Computed values

## gas-phase dissociative electron attachment e⁻ + GaBr3(SMe2) → GaBr2(SMe2) + Br⁻
CCSD(T)//ωB97X-D3(BJ) results
remark: not checked against measurements
thermochemical threshold energy at 0 K: 0.53 eV

## gas-phase dissociative ionization e⁻ + NiMe2(cod) → NiMe(cod) + CH3⁺ + 2 e⁻, cod: 1,5-cyclooctadiene
ωB97M-V//ωB97X-D3(BJ) results
remark: not checked against measurements
thermochemical threshold energy at 0 K: 11.47 eV

## gas-phase dissociative electron attachment e⁻ + InCl2(NMe3) → InCl(NMe3) + Cl⁻
CCSD(T)//ωB97X-D3(BJ) results
remark: not checked against measurements
thermochemical threshold energy at 0 K: -1.16 eV

## the gas-phase dissociative electron attachment e⁻ + La(NMe2)3 → La(NMe2)2 + NMe2⁻
PBE0-D3(BJ)//ωB97X-D3(BJ) results
remark: not checked against measurements
thermochemical threshold energy at 0 K: 2.85 eV

## gas-phase dissociative ionization e⁻ + PGMEA → CH3OCH2CH(CH3)OCO⁺ (as loosely held pieces) + CH3 + 2 e⁻, parent molecule: 1-methoxy-2-propyl acetate
CCSD(T)//ωB97X-D3(BJ) results
thermochemical threshold energy at 0 K: 9.88 eV

## the gas-phase dissociative electron attachment e⁻ + GaH2(hmds) → GaH(hmds)⁻ + H, hmds: bis(trimethylsilyl)amido
B2GP-PLYP-D3(BJ)//ωB97X-D3(BJ) results
remark: not checked against measurements
thermochemical threshold energy at 0 K: 1.69 eV

## gas-phase dissociative ionization e⁻ + SbCl3(OMe2) → SbCl2(OMe2) + Cl⁺ + 2 e⁻
B2GP-PLYP-D3(BJ)//ωB97X-D3(BJ) results
remark: not checked against measurements
thermochemical threshold energy at 0 K: 16.27 eV

## gas-phase dissociative ionization e⁻ + ScH(NMe2)2 → Sc(NMe2)2⁺ + H + 2 e⁻
CCSD(T)//ωB97X-D3(BJ) results
remark: not checked against measurements
thermochemical threshold energy at 0 K: 8.59 eV

## gas-phase dissociative ionization e⁻ + ZrF(NMe2) → ZrF + NMe2⁺ (rearranged) + 2 e⁻
CCSD(T)//ωB97X-D3(BJ) results
remark: not checked against measurements; a ground state's spin is unsure
thermochemical threshold energy at 0 K: 9.47 eV

## the gas-phase dissociative ionization e⁻ + AsH2(NiPr2) → AsH(NiPr2) + H⁺ + 2 e⁻
r²SCAN-D4//ωB97X-D3(BJ) results
remark: not checked against measurements
thermochemical threshold energy at 0 K: 16.24 eV

## gas-phase dissociative ionization e⁻ + NbF5(NHMe2) → NbF4(NHMe2)⁺ + F + 2 e⁻
B2GP-PLYP-D3(BJ)//ωB97X-D3(BJ) results
remark: not checked against measurements
thermochemical threshold energy at 0 K: 12.35 eV

## the gas-phase ion-pair formation e⁻ + Ti(GeH3)(NMe2)3 → Ti(NMe2)3⁺ + GeH3⁻ + e⁻
PBE0-D3(BJ)//ωB97X-D3(BJ) results
remark: not checked against measurements
thermochemical threshold energy at 0 K: 6.49 eV

## the gas-phase dissociative electron attachment e⁻ + AlCl2(Me-amd) → AlCl(Me-amd)⁻ + Cl, Me-amd: N,N'-dimethylacetamidinato
CCSD(T)//ωB97X-D3(BJ) results
remark: not checked against measurements
thermochemical threshold energy at 0 K: 4.44 eV

## gas-phase dissociative ionization e⁻ + CrCp(NH2) → CrCp + NH2⁺ + 2 e⁻
CCSD(T)//ωB97X-D3(BJ) results
remark: not checked against measurements
thermochemical threshold energy at 0 K: 15.08 eV

## gas-phase dissociative ionization e⁻ + LaCl3(PMe3) → LaCl3⁺ + PMe3 + 2 e⁻
PBE0-D3(BJ)//ωB97X-D3(BJ) results
remark: not checked against measurements
thermochemical threshold energy at 0 K: 11.28 eV

## gas-phase DI process e⁻ + Pt(CO)3(PH3) → 2e⁻ + Pt(CO)3⁺ + PH3
CCSD(T)//ωB97X-D3(BJ) results
remark: not checked against measurements
thermochemical threshold energy at 0 K: 9.12 eV